First-principles data

C5H10N2S2 (C2/c) by r2SCAN+D4 => magnetization M 0.00 Bohr magnetons per atom
PtCo$_2$ (Cmcm) by r²SCAN => magnetization M 1.44 Bohr magnetons per atom
MnB2O4 (I4122) by r2SCAN+U+rVV10 => magnetization M 0.00 Bohr magnetons per atom
PbCsBr$_3$ (P6$_3$mc) by HSEsol => magnetization M 0.00 Bohr magnetons per atom
Ca3Au (Pnma) by r²SCAN => magnetization M 0.00 Bohr magnetons per atom
WTaZnO$_6$ (Cmmm) by r²SCAN => magnetization M 0.00 Bohr magnetons per atom
IrErGe (Pnma) by GGA-PBE (remark: 4f moments left out) => magnetization M 0.00 Bohr magnetons per atom
TiLi$_2$Cs$_2$S$_4$ (C222) by r2SCANh => magnetization M 0.00 Bohr magnetons per atom
MgYbGe (Pnma) by r²SCAN => magnetization M 0.00 Bohr magnetons per atom
NbMnF$_8$ (Cmmm) by r2SCAN+U+rVV10 => magnetization M 0.00 Bohr magnetons per atom
CrTeO3F3 (R3) by r2SCAN+U (remark: the magnetic order is undecided) => magnetization M 0.00 Bohr magnetons per atom
Mn$_5$Cu$_3$Li$_2$Te$_{10}$ (P2) by r2SCAN+rVV10 => magnetization M 1.00 Bohr magnetons per atom
GaCo$_7$ (Fm-3m) by r²SCAN => magnetization M 1.49 Bohr magnetons per atom
Mg$_3$CaSiN$_4$ (I4$_1$/a) by r²SCAN => magnetization M 0.00 Bohr magnetons per atom
Rh$_6$SrAs$_4$ (I4/mmm) by r²SCAN => magnetization M 0.00 Bohr magnetons per atom
TiMgLi$_2$O$_4$ (Imm2) by r2SCAN+U => magnetization M 0.00 Bohr magnetons per atom
Au$_3$MnSc$_2$ (C2/m) by r²SCAN => magnetization M 0.00 Bohr magnetons per atom
CdCuK$_2$F$_6$ (P4/mmm) by r²SCAN => magnetization M 0.00 Bohr magnetons per atom
NiCs$_2$As$_2$ (Cmcm) by GGA-PBE => magnetization M 0.00 Bohr magnetons per atom
TiNaRbO$_3$ (C2/c) by r²SCAN => magnetization M 0.00 Bohr magnetons per atom
Bi$_4$Cd$_2$Ba$_2$Na (Cmce) by r²SCAN => magnetization M 0.00 Bohr magnetons per atom
GaZn$_2$Si$_2$As$_5$ (C2) by r²SCAN => magnetization M 0.00 Bohr magnetons per atom
VKBr$_3$ (P6$_3$/mmc) by r2SCAN+U => magnetization M 0.00 Bohr magnetons per atom
RuLiB (Fdd2) by r²SCAN => magnetization M 0.00 Bohr magnetons per atom